First-principles data

| Formula | Space group | System | Theory | Remark | Result |
|---|---|---|---|---|---|
| transition state of the gas-phase addition Ta((CH3)3CN)(N(CH3)2)3 + Si2H6 → Ta(SiH3NC(CH3)3)(N(CH3)2)3(SiH3) | - | singlet pathway | ωB97X-D3(BJ) | - | Si-Si distance (breaking bond) 2.47 Å; Si-Si Mayer bond order (breaking bond) 0.79; Ta-Si distance (forming bond) 2.95 Å; Ta-Si Mayer bond order (forming bond) 0.23; Si-N distance (forming bond) 1.89 Å; Si-N Mayer bond order (forming bond) 0.66 |
| monoclinic ZrO2 | P21/c | Ru on Zr's site, charge 0, spin 1, about C1 symmetry, nucleus: Zr with 7 O at 2.05 to 2.26 Å, 3.17 Å from the atom with the most spin | r2SCAN on HSE06 geometries | hardly checked against measurements for such a metal; the isotropic part is numerically unsure by about 3 MHz; the isotropic part lacks core polarization; in a test radical the isotropic part was over 25% off the all-electron value | isotropic ⁹¹Zr hyperfine coupling a -9.95 MHz |
| AlN, layered hexagonal, buckling suppressed by constraint, cation-site dopants Ca (8.33%) and Zr (8.33%) | - | lattice-matched in plane to wurtzite (0001), biaxially strained by 0%, one SQS supercell (Al₄₀Ca₄Zr₄N₄₈) | r2SCAN+rVV10 | - | volume per cation site 20.30 Å³; c/a ratio 1.422; mean in-plane stress (positive if tensile) -26.8 GPa |
| reaction Ru(tmm)(CO)3* → Ru(tmm)(CO)2* + CO* on Al-terminated RuAl(100) precovered with 3.1 CH3CH(CH2)CH3 per nm² | - | 1.61 nm² cell, tmm: trimethylenemethane | rev-vdW-DF2 | this method missed its lab check on clean surfaces' barriers | activation barrier from the adsorbed reactant 0.40 eV; energy of the transition state less that on the clean surface, both relative to the gas 0.58 eV |
| one N atom on free-standing graphene with a four-atom hole (one C and its three neighbours) | - | - | HSE06-D3(BJ) on r2SCAN+rVV10 geometries | barely checked against measurements | binding energy (at its deepest site, against the free atom, positive if bound) 8.21 eV; energy relative to ½ N2 (at its deepest site) -3.34 eV; energy relative to an adatom on the pristine sheet (at its deepest site) -7.80 eV |
| CHOH(ads) on HfSi(210) (Si-term., b < c < a) | - | - | rev-vdW-DF2 | - | net Bader charge on the adsorbate -1.23 e; work function change on adsorption (one adsorbate per 1.07 nm²) -0.39 eV; highest harmonic wavenumber of the adsorbate 3556 cm-1 |
| hydroxylated hexagonal La2O3(0001), with 10.0 OH per nm² | - | C atom (in C12H29N3Ta; bonded to 2 H, N and C; 2.4 Å above the adsorbate-free surface's top heavy atom; one of 3 alike) of the adsorbed product of the step O-H* + Ta(NtBu)(NEt2)3 → O-Ta(NtBu)(NEt2)2* + HNEt2, coverage 0.83 per nm² | PBEsol ΔSCF on r2SCAN+rVV10 geometries | not checked against measurements; one of several forms of this termination; the surface is metastable, as it has a lower form; the product may have lower forms; a little less sure, as it converged slowly | core-level C 1s binding-energy shift (relative to C bonded to 2 H, N and C in gaseous Ta(NtBu)(NEt2)3, a mean over 6 such atoms) -1.44 eV |
| single Pb atom on freestanding 1H-WS₂ monolayer with two adjacent S vacancies in the top S layer | - | - | HSE06+rVV10 on r2SCAN+rVV10 geometries | the same calculation in r2SCAN+rVV10 missed its lab check | binding energy (at its deepest site, against the free atom, positive if bound) 3.32 eV; energy relative to the free atom (at the transition state for passing through) 3.72 eV; energy relative to an adatom on the pristine sheet (at its deepest site) -2.38 eV; energy relative to an adatom on the pristine sheet (at the transition state for passing through) 4.66 eV |
| 5-atom aluminum cluster supported on β-Si₃N₄(101̄0) bearing 4.5 NH₂ and 4.5 NH per square nanometre | - | lowest total energy among the structures sampled, no cluster-surface reaction | rev-vdW-DF2 | the same calculation in r2SCAN+rVV10 missed its lab check | energy per atom relative to the bulk metal 1.13 eV; binding energy per atom against free atoms (positive if bound) 2.21 eV; energy to split into adsorbed clusters of 3 and 2 atoms 1.66 eV |
| diffusion of the interstitial B along the Σ5 (310)[001] symmetric tilt grain boundary in L12 Al3Sc | - | - | RPBE | not checked against measurements | segregation energy from the same defect in bulk Al3Sc (negative if bound) -0.92 eV |
| non-crystalline Ga-Zn oxide of metal composition Ga:Zn = 5:1 | - | Ga atom (bonded to 4 O at 1.84 to 1.88 Å) (the lower in coupling of 2 such), no defects, quench #3 | r2SCAN with semicore states | such values missed their lab check; a learned potential made the glass | quadrupole coupling C_Q of ⁷¹Ga -9.2 MHz |
| α-cristobalite SiO2(101) with 4.9 single silanols per nm² | - | band of the antisymmetric deformation of CH3 bonded to C (6 modes per cell) at the reacting site after the step O-H* + Hf(OEt)4 → O-Hf(OEt)3* + EtOH, 1.6 nm² cell | DFT (PBEsol) | such values missed their lab check in r2SCAN+rVV10; the product may have lower forms | harmonic wavenumber (intensity-weighted mean) 1411 cm-1 |
| surface reaction CH₃C(C)NCCH₂* → CH₃CC* + CH₂CN* on η2 CuAl(001) (Al/Cu termination, b < c < a setting) | - | - | harmonic transition-state theory on rev-vdW-DF2 | this method missed its lab check on barriers | log10 of the forward rate constant in s⁻¹ (200 °C) 0.4; log10 of the forward rate constant in s⁻¹ (300 °C) 2.9; log10 of the forward rate constant in s⁻¹ (400 °C) 4.6; log10 of the backward rate constant in s⁻¹ (300 °C, per site at unit coverages) 1.1 |
| La-doped polar orthorhombic ZrO₂ (Pca2₁) with La on 6.25% of cation sites and charge-compensating vacancies on 1.56% of O sites | - | (111) film with εxx = εyy = -1% in the film plane, one Zr₃₀La₂O₆₃ SQS supercell, all polar units switched together via the tetragonal phase | r2SCAN meta-GGA | the same calculation in r2SCAN+rVV10 missed its lab check; real films switch at far lower fields | intrinsic coercive field from the path's steepest slope (forward) 8.8 MV/cm; intrinsic coercive field from the path's steepest slope (backward) 2.5 MV/cm |
| tellurium-doped R3m InGaZnO₄ with a dopant concentration of 1.4×10²¹ cm⁻³ (11.1% of the indium sites) | - | Ga and Zn ordered into separate layers, periodic C1h impurity centers in the neutral charge state, lattice vectors from r2SCAN before doping, SOC off | HSE06 on r2SCAN geometries | not checked against measurements; another form is close in energy, and other methods may prefer it | theoretical mean energy of the impurity band in the gap (above the valence band edge) 1.07 eV; theoretical bottom of the impurity band in the gap (above the valence band edge) 0.86 eV; theoretical top of the impurity band in the gap (above the valence band edge) 1.11 eV; filling of the impurity band in the gap 100 %; share on Te of the impurity band in the gap 27 %; share on Te's neighbors of the impurity band in the gap 59 % |
| polar Pca2₁ phase of Hf₀.₅Zr₀.₅O₂ with 3.12 cat.% La and 3.12 cat.% P | - | stress-free, single Hf₁₅Zr₁₅LaPO₆₄ special quasirandom structure, collective polarization reversal through the Pbcm intermediate with oxygen crossing the cation planes | r2SCAN+rVV10 | not checked against measurements | switching barrier 156.0 meV per formula unit; energy of the reversed state relative to the start, with the dopants left in place 12.1 meV per formula unit; spontaneous polarization (half the charge switched along c) 73.0 μC/cm² |
| bare Ru(0001) | - | one impact of a neutral 25 eV Cl atom, incident along the normal, on a line that passes 0.77 Å from Ru at the top and 1.30 Å from Ru 2.0 Å below the top, slab at 0 K, at the moment of the greatest force on the projectile | RPBE on r2SCAN geometries | not checked against measurements; one trajectory, not a mean | potential energy (relative to the slab at rest and the projectile far away) 13.76 eV |
| Si2N2O | Cmc21 | Mn on Si's site, charge -1, spin 2, about C1 symmetry, nucleus: Mn with 1 O at 1.81 Å and 3 N at 1.87 to 1.96 Å, part of the defect and with the most spin | r2SCAN on HSE06 geometries | not checked against measurements | quadrupole coupling eQVzz/h of ⁵⁵Mn -29.3 MHz |
| CH₃_ad on the RhAl(110) facet terminated by both Al and Rh and already bearing Al(CH₃) at a surface density of 5.9 nm⁻² | - | simulation cell of 1.01 nm² in the surface plane | rev-vdW-DF2 | this method missed its lab check on clean surfaces; the layer rearranges into a higher form than its reference, and a lower one may exist | adsorption energy (negative if bound) -1.21 eV; change in adsorption energy from the clean surface (positive if weaker) 0.71 eV |
| 2D MoS₂ (one monolayer thick) after swapping 1.4 S atoms per square nanometre for F | - | reaction S(surface) + 1/2 F2(g) → F(surface) + 1/2 S2(g), lateral cell area of 1.40 nm² | r2SCAN+rVV10 | not checked against measurements | mean reaction energy (from zero up to this coverage) -0.01 eV |
| reaction MoO2(acac)2* → MoO2(acac)* + acac* on Mo(321) precovered with 5.4 CH3 per nm² | - | 1.67 nm² cell, acac: acetylacetonate | RPBE//rev-vdW-DF2 | the layer rearranges into a higher form than its reference, and a lower one may exist; the barrier may be far too high, as the path may not begin at the reactant's lowest pose; the search may have missed a lower arrangement of the layer; DFT didn't follow the whole path | activation barrier from the adsorbed reactant 1.04 eV |
| TiAl | P4/mmm | Cl trapped at a vacancy of Al, Cl next to 4 Ti and 4 Al, including the vacancy's formation, Cl taken from Cl2 gas, removed Al referred to the pure element | r2SCAN+rVV10 on rescaled r2SCAN geometries | not checked against measurements; run without spin, though r2SCAN would give the crystal moments | solution energy (without zero-point energy) 1.53 eV; solution energy (with zero-point energy from r2SCAN) 1.55 eV |
| wurtzite GaN | P63mc | Li on Ga's site next to O on N's site, net spin 1 μB at charge 0 and 0 μB at charge -1 | r2SCAN meta-GGA | such values missed their lab check | effective phonon energy (charge 0, along the 0/-1 configuration coordinate) 26 meV; relaxation energy (charge -1, from the geometry of charge 0) 0.50 eV; Huang Rhys factor (charge -1, from the geometry of charge 0) 9.8; effective phonon energy (charge -1, along the 0/-1 configuration coordinate) 44 meV; emission width at 0 K (electron capture at charge 0) 0.44 eV |
| wurtzite BeO | - | Crᵢ | r2SCAN meta-GGA | may be far off, from a poor partition | Bader charge of the Cr atom (defect charge -4) -1.55 e |
| molybdenum silicide (Mo₃Si) | Pm3̄n, cubic | unsupported Ø 0.87 nm nanowire with [110] axial orientation, made, wire stoichiometry Mo₂₁Si₇, 28 atoms in the 1D unit cell | PBEsol on rescaled r2SCAN geometries | - | density of states at the Fermi level 0.425 states/(eV atom) |
| 4H-SiC | P63mc | C on Si's site next to O on C's site, 4H polytype, charge +1, spin 1/2, on the hexagonal site of C and the quasi-cubic site of Si, about Cs symmetry, nucleus: Si with 4 C at 1.87 to 1.91 Å, 2.67 Å from the atom with the most spin, mean of 2 alike | r2SCAN on HSE06 geometries | - | net spin on the atom (in its Voronoi cell) 0.037 electrons |
| the reaction AlH3(N(CH3)3)* → AlH3* + N(CH3)3* on Al-terminated Al3Ta(110) precovered with 7.2 Cl per nm² | - | 1.4 nm² cell | harmonic transition-state theory on rev-vdW-DF2 | this method missed its lab check on clean surfaces' barriers; the surface itself rearranges; an adsorbed state may be short-lived; the layer has a lower arrangement that the search missed; may include a further rebuilding of the surface; may be too fast, as any rise to the separated fragments isn't counted; further bonds break past the saddle | log10 of the forward rate constant in s⁻¹ (200 °C) 1.5; log10 of the forward rate constant in s⁻¹ (300 °C) 3.7; log10 of the forward rate constant in s⁻¹ (400 °C) 5.2 |
| BN | - | recoiling B atom, hexagonal BN structure, bonded to 3 N, 192-atom cell at 0 K, at r2SCAN+rVV10's lattice, kicked about 3° off [-1010], 3° from pointing at a bonded neighbour, on a line that passes 0.1 Å from the N atom 1.4 Å ahead, one trajectory after a recoil of 39.1 eV | r2SCAN molecular dynamics | - | kinetic energy of the struck atom (at 23.23 fs) 0.58 eV; kinetic energy of the struck atom (at 35.59 fs) 0.47 eV; kinetic energy of the struck atom (at 52.07 fs) 1.14 eV; kinetic energy of the struck atom (at 76.81 fs) 0.19 eV; kinetic energy of the struck atom (at 116.11 fs) 0.23 eV; kinetic energy of the struck atom (at 171.15 fs) 0.05 eV |
| non-crystalline In-Ga oxide of metal composition In:Ga = 1:5 | - | Ga atom (bonded to 5 O; 2.95 Å from the defect) at an O vacancy holding two H (charge +2; as one H on metal and a hydroxyl; the missing O was bonded to 1 In and 2 Ga; nearest metals Ga at 1.8 Å, Ga at 1.9 Å, In at 2.5 Å, Ga at 3.2 Å and Ga at 3.6 Å) | r2SCAN meta-GGA | such values missed their lab check; a learned potential made the glass | quadrupole coupling C_Q of ⁷¹Ga -5.2 MHz; field-gradient asymmetry η 0.44 |
| antiferrodistortive O₃SrTi | - | Cr_Ti, charge 0, spin 1, about C1 symmetry, nucleus: O with 1 Cr at 1.80 Å, 1 Ti at 2.14 Å and 4 Sr at 2.71 to 2.80 Å, 1.8 Å from the atom with the most spin | PBEsol on HSE06 geometries | some of the distortion may be the host's own | isotropic ¹⁷O hyperfine coupling a 2.01 MHz; axial ¹⁷O hyperfine coupling b (A∥ = a + 2b) -6.59 MHz; quadrupole coupling eQVzz/h of ¹⁷O 2.85 MHz; net spin on the atom (in its Voronoi cell) 0.014 electrons |
| aqueous conversion of [Ba(C3H2O4)(OH)(H2O)5]⁻ (distorted capped trigonal prismatic, singlet, ligand bound by 1 carboxyl O) to [Ba(C3H2O4)(OH)(H2O)4]⁻ (capped octahedral, singlet, ligand bound by 2 carboxyl O) | - | balanced by liquid water; ligand, in any protonation state: malonate | LC-ωPBE-D3(BJ)/SMD//B3LYP-D4 with no outer waters | not checked against measurements | standard Gibbs energy change at 25 °C -9.0 kJ/mol |
| interstitial O atom beneath the NbSi₂(101̄2) surface with Si termination | - | least strongly bound atom of the O adlayer (9.8 nm⁻², 10 per cell), lowest-energy site at a depth of 2.15 to 4.3 Å, other adatoms remaining on the surface | rev-vdW-DF2 | this method missed its lab check on pure metals; the layer reconstructs the surface, and other reconstructions may be lower; reference state: metastable, as a structure with one of the layer's atoms under the surface lies lower | energy relative to O on the surface 2.66 eV |